| Crystal | Space group | Method | Average volume per atom [Å³ per atom] |
|---|---|---|---|
| FrFeF3 | C2221 | r2SCAN+U | 17.5 |
| CsFe(OH)F3 | Pnma | r2SCAN | 14.2 |
| Pr6Fe13Cu | I4/mcm | r2SCAN | 18.9 |
| vanadium tribromide | P6_3/mcm | r2SCAN+U | 30.8 |
| Ra2LaBiO6 | C2/m | r2SCAN | 17.6 |
| NaNbV2O8 | P2_1 | r2SCAN+rVV10 | 12.7 |
| CsAgCl4 | C2/c | PBE | 35.5 |
| Cs6AuO2Cl | P-6m2 | r2SCAN | 37.0 |